- TaSi2 (P6222), interstitial Zn: DFT-r2SCAN Bader charge on Zn -1.10 e, magnetic moment on the Zn atom 0.0 μB, relaxation volume 18.6 Å3, shortest Zn-Si interatomic distance 2.18 Å, shortest Zn-Ta interatomic distance 2.67 Å
- B4 zinc oxide, substitutional sulfur on the oxygen site adjacent to a native zinc interstitial, charge state +2: DFT-r2SCAN net atomic charge from Bader analysis for one Zn atom 1.2 Å from the center of the defect 1.17 e, average Bader charge of 2 Zn atoms 2.1 Å from the defect center 1.17 e, average Bader charge of 2 O atoms 2.4 Å from the defect center -1.28 e, average Bader charge of 2 O atoms 2.6 Å from the defect center -1.27 e, net atomic charge from Bader analysis for one Zn atom 2.7 Å from the center of the defect 1.26 e, average Bader charge of 2 Zn atoms 3.0 Å from the defect center 1.23 e
- clean a-InGaZnO4 slab, surface Zn atom (bonded to 3 O, and to O of the adsorbate; 1.6 Å below the adsorbate-free surface's top heavy atom) beside reacted HCOOH (split into CHO2 (on In and Zn) and H (on O)), 0.86 nm⁻² coverage: r2SCAN on r2SCAN+rVV10 geometries (remark: one small patch, and a learned potential made the glass; other products may be lower) Zn Bader charge (ground state) 1.33 e, Zn Bader charge (core-hole state, incl. hole charge) 1.92 e
- gallium nitride (P63mc), Ga-site Zn at the (11-20) prism-plane stacking fault, displacement vector 1/2[1-101], charge state -1: DFT-r2SCAN Q_Bader(Zn), site nearest the fault plane 1.10 e, d_min(Zn–X) at the site nearest the fault plane, X = any neighboring atom 1.964 Å, QTAIM charge of Zn at a site remote from the fault 1.12 e, Zn nearest-neighbour distance far from the fault plane 2.021 Å
- bare zinc-blende ZnS(110), surface Zn atom (bonded to 4 S; 2.0 Å below the surface's top heavy atom; one of 6 alike): r2SCAN on r2SCAN+rVV10 geometries Zn Bader charge (ground state) 0.93 e, Zn Bader charge (core-hole state, incl. hole charge) 1.42 e
- osmium (P63/mmc), Zn replacing Os at the I_2 fault, (0001) plane,: DFT-r2SCAN Q_Bader(Zn), site nearest the fault plane 0.47 e, d_min(Zn–X) at the site nearest the fault plane, X = any neighboring atom 2.741 Å, QTAIM charge of Zn at a site remote from the fault 0.48 e, Zn nearest-neighbour distance far from the fault plane 2.703 Å, relaxation volume at a bulk-like site far from the fault plane 0.0 Å3
- TiAlN2 (I41/amd), Zn migration by the vacancy mechanism, an ordered alloy, on N's site, paired with a vacancy of N: DFT-r2SCAN QTAIM charge of Zn in the ground-state configuration -1.93 e, Zn magnetic moment in the lowest-energy configuration 0.0 μB, defect relaxation volume in the ground state 13.0 Å3, shortest Zn-Al distance in the lowest-energy state 2.16 Å, shortest Zn-Ti distance in the lowest-energy state 2.28 Å
- an extra Zn atom in organosilicate glass (SiCOH) with two methyl groups to three Si, charge +1, mean over cells' lowest sites: DFT-r2SCAN (remark: the glass is a bond-switching model) Bader charge on the Zn atom 0.80 e, M_tot 1 μB
- one Zn atom on freestanding single-layer h-BN with an isolated B monovacancy, at its landing site: r2SCAN+rVV10 Bader charge on the Zn atom 1.18 e, site-projected moment of Zn (Hirshfeld scheme) 0.11 μB, M_tot 1 μB, nearest-neighbour Zn–N distance 1.82 Å
- one Zn atom adsorbed on free-standing monolayer graphene with a pentagon-heptagon grain boundary of tilt angle 21.8°, at its landing site: r2SCAN+rVV10 Bader charge on the Zn atom 0.02 e, site-projected moment of Zn (Hirshfeld scheme) 0.00 μB, M_tot 0 μB, nearest-neighbour Zn–C distance 3.41 Å
- an extra Zn atom in amorphous silicon oxycarbide with 9% C and no H, charge 0, mean over cells: DFT-r2SCAN (remark: the glass is a bond-switching model) Zn Bader charge, initial configuration of migration 0.64 e, total spin magnetic moment at the initial NEB endpoint 0 μB, shortest interatomic distance to Zn in the initial state of migration 2.45 Å, network deformation energy of the glass in the initial configuration of the diffusion hop 2.55 eV
- extra zinc atom in CH2-bridged organosilicate glass (SiCOH) with a CH2 bridge fraction of 0.25, q = 0, cell-to-cell mean: DFT-r2SCAN (remark: the glass is a bond-switching model) Bader charge of Zn at the migration saddle point 0.66 e, net spin moment at the migration saddle point 0 μB, first-neighbor distance of Zn at the saddle point for migration 1.52 Å, strain energy of the glass at the transition state of migration 4.15 eV
- platinum (Fm-3m), Zn_Pt at the ISF on the (111) plane: DFT-r2SCAN Q_Bader(Zn), site nearest the fault plane 0.80 e, d_min(Zn–X) at the site nearest the fault plane, X = any neighboring atom 2.756 Å, QTAIM charge of Zn at a site remote from the fault 0.81 e, Zn nearest-neighbour distance far from the fault plane 2.747 Å, relaxation volume at a bulk-like site far from the fault plane -2.0 Å3
- an extra Zn atom in phosphosilicate glass with one P to eight Si, charge 0, mean over cells' lowest sites: DFT-r2SCAN (remark: the glass is a bond-switching model) Bader charge on the Zn atom 0.94 e, M_tot 0 μB
- NiSi (Pnma), Zn migration by the interstitial mechanism, axes b < a < c: DFT-r2SCAN QTAIM charge of Zn in the ground-state configuration 0.29 e, Zn magnetic moment in the lowest-energy configuration 0.0 μB, defect relaxation volume in the ground state 18.9 Å3, shortest Zn-Si distance in the lowest-energy state 2.40 Å, shortest Zn-Ni distance in the lowest-energy state 2.42 Å
- one Zn atom on free-standing monolayer 1H-WSe2 with one Se vacancy in the upper face, where it lands from below: r2SCAN+rVV10 Bader charge on the Zn atom 0.05 e, site-projected moment of Zn (Hirshfeld scheme) 0.00 μB, M_tot 0 μB, nearest-neighbour Zn–Se distance 3.44 Å
- single interstitial Zn atom in a-CaMgSi2O6, charge state q = +2, lowest-energy site per supercell, averaged over supercells: DFT-r2SCAN (remark: a learned potential made the glass) Bader charge on the Zn atom 1.35 e, M_tot 0 μB
- TiN (Fm-3m), Zn migration by the interstitial mechanism: DFT-r2SCAN QTAIM charge of Zn in the ground-state configuration 0.84 e, Zn magnetic moment in the lowest-energy configuration 0.0 μB, defect relaxation volume in the ground state 19.0 Å3, shortest Zn-N distance in the lowest-energy state 1.90 Å, shortest Zn-Ti distance in the lowest-energy state 2.24 Å
- titanium disilicide (Fddd), zinc in an interstitial position: DFT-r2SCAN Bader charge on Zn -0.87 e, magnetic moment on the Zn atom 0.0 μB, relaxation volume 19.9 Å3, shortest Zn-Si interatomic distance 2.18 Å, shortest Zn-Ti interatomic distance 2.59 Å